Ga2Te3 in Cc, Mg on Ga's site, site 4a at 0 0.09 0, in the growth that favours it most by r2SCAN+rVV10 with HSE06 band edges => energy of defect formation with the Fermi level at the gap centre 0.17 eV
LaCuGe2 in Cmcm by r2SCAN => closest Cu–Ge contact distance 2.39 Å, closest La–Ge contact distance 3.24 Å
(101) Ta3Pd2 surface in I4/mmm, outermost layer Ta, subsurface Pd, Ta and Ta and, on the other side, outermost layer Pd, subsurface Ta and Ta by r2SCAN => γ_avg 2.74 J/m2, average of the principal surface stresses (mean of both faces, tension positive) 2.5 N/m
Pb5ZrTi4O15 in Cmm2, Zr vacancy by HSE06 => transition level ε(3+/2+) measured from the VBM 0.28 eV, transition level ε(3+/2+) measured down from the CBM 2.93 eV, transition level ε(2+/0) measured from the VBM 0.39 eV, transition level ε(2+/0) measured down from the CBM 2.82 eV, transition level ε(0/4−) measured from the VBM 0.66 eV, transition level ε(0/4−) measured down from the CBM 2.55 eV
(01-15) Zr2Ru3Sb2 surface in R3m, outermost layer Ru, subsurface Zr and Ru and, on the other side, outermost layer Sb, subsurface Ru by r2SCAN => γ_avg 2.00 J/m2, average of the principal surface stresses (mean of both faces, tension positive) 1.4 N/m
wurtzite GaN in P63mc, Mg on Ga's site next to Sc on Ga's site by r2SCAN => association energy (Mg(Ga)⁻ + Sc(Ga)⁰ -> (Mg(Ga)-Sc(Ga))⁻, isolated defects minus complex) 0.02 eV
(01-12) Ta6C3N surface in R3, outermost layer 2 Ta, subsurface 2 C and, on the other side, outermost layer 2 Ta, subsurface CN by r2SCAN => γ_avg 2.61 J/m2, average of the principal surface stresses (mean of both faces, tension positive) 2.4 N/m
(112) NaAgF4 surface in I4/mcm, outermost layer F, subsurface 2 F by r2SCAN => energy of occupied surface states above the valence band maximum 0.28 eV, tensile surface stress τ averaged over in-plane directions 0.0 N/m
BaAl4O7 in Pmn2_1, Co(Al), site 4b at 0.25 0.18 0.47 by r2SCAN with HSE06 band edges => PL FWHM (300 K, hole capture, initial charge -1) 0.74 eV
MgAl2S4 in R-3m, Si(Al) by HSE06 => transition level ε(+/−) measured from the VBM 1.84 eV, transition level ε(+/−) measured down from the CBM 1.14 eV
Cr2O5 in Cmcm by r2SCAN+U+rVV10 => monolayer ionization energy 7.50 eV, electron affinity (EA) of a single layer 5.80 eV, layer height h from lowest to highest nucleus 4.47 Å, interlayer distance in the bulk crystal 5.00 Å, d_min (interlayer, atom to atom) 2.68 Å
ordered Mg0.75Zn0.25O in P-43m, Li(Zn), in the growth that favours it most by r2SCAN with HSE06 band edges (remark: further charges may be stable) => formation energy in the +1 charge state with the Fermi level at the valence band maximum 2.52 eV, formation energy in the 0 charge state with the Fermi level at the valence band maximum 1.56 eV, formation energy in the -1 charge state with the Fermi level at the valence band maximum 3.36 eV